## monoclinic HfO2 [P21/c], La on Hf's site next to Zr on Hf's site, charge 0, spin 1/2, about C1 symmetry, nucleus: Hf with 7 O at 2.02 to 2.29 Å, 3.89 Å from the atom with the most spin
r2SCAN on HSE06 geometries results
net spin on the atom (in its Voronoi cell): 0.004 electrons

## silicon-I, gallium–nickel defect pair (Ga_Si–Ni_i), charge 0, spin 1/2, about Cs symmetry, nucleus: Si with 4 Si at 2.34 to 2.46 Å and 1 Ni at 2.36 Å, 2.36 Å from the atom with the most spin, mean of 2 alike
r2SCAN on HSE06 geometries results
net spin on the atom (in its Voronoi cell): 0.004 electrons

## 4H-silicon carbide, beryllium–nitrogen defect pair (Be_Si–N_C), 4H polytype, charge 0, spin 1/2, on the hexagonal site of C and the hexagonal site of Si, about Cs symmetry, nucleus: C with 4 Si at 1.88 to 1.89 Å, 2.98 Å from the atom with the most spin
r2SCAN on HSE06 geometries results
net spin on the atom (in its Voronoi cell): 0.039 electrons

## ordered Hf0.5Zr0.5O2 [Pc], lanthanum–vacancy defect pair (La_Zr–Vac_O), polar orthorhombic phase, Hf and Zr in alternate (001) planes, charge 0, spin 1/2, on the O site with 1 Hf and 2 Zr at a mean 2.11 Å, about C1 symmetry, nucleus: Hf with 7 O at 2.03 to 2.26 Å, 3.51 Å from the atom with the most spin
HSE06 results
net spin on the atom (in its Voronoi cell): 0.006 electrons
net s spin on the atom (in its PAW sphere): 0.001 electrons
net d spin on the atom (in its PAW sphere): 0.004 electrons

## zinc-blende gallium arsenide [F-43m], tin–hydrogen defect pair (Sn_Ga–H_i), charge +1, spin 1/2, about C3v symmetry, nucleus: Ga with 4 As at 2.45 to 2.47 Å, 4.09 Å from the atom with the most spin, mean of 3 alike
r2SCAN on HSE06 geometries results
remark: this charge is never the stable one
net spin on the atom (in its Voronoi cell): 0.018 electrons

## hexagonal La2O3 [P-3m1], F on O's site next to Sr on La's site, charge +1, spin 1/2, on the O site with 6 La at a mean 2.73 Å, about C1 symmetry, nucleus: F with 5 La at 2.79 to 2.83 Å, 1 Sr at 2.82 Å and 6 O at 3.05 to 3.18 Å, part of the defect, 3.98 Å from the atom with the most spin
HSE06 results
remark: a lower, rearranged state exists
net spin on the atom (in its Voronoi cell): 0.000 electrons

## alpha-alumina, chlorine–yttrium defect pair (Cl_O–Y_Al), charge +2, spin 1/2, about C1 symmetry, nucleus: Y with 9 O at 2.07 to 3.01 Å and 1 Cl at 2.55 Å, part of the defect, 4.1 Å from the atom with the most spin
r2SCAN on HSE06 geometries results
net spin on the atom (in its Voronoi cell): 0.010 electrons

## carbon (C) [Fd-3m], substitutional molybdenum impurity, charge -1, spin 1/2, about D2d symmetry, nucleus: C with 3 C at 1.50 Å and 1 Mo at 1.86 Å, 1.86 Å from the atom with the most spin, mean of 4 alike
r2SCAN on HSE06 geometries results
net spin on the atom (in its Voronoi cell): 0.021 electrons

## zinc-blende Si0.5Ge0.5 [F-43m], manganese at an interstitial site, an ordered alloy, charge 0, spin 3/2, about C3v symmetry, nucleus: Si with 4 Ge at 2.40 Å, 9.91 Å from the atom with the most spin, mean of 3 alike
r2SCAN on HSE06 geometries results
remark: the ground state is unsure
net spin on the atom (in its Voronoi cell): -0.001 electrons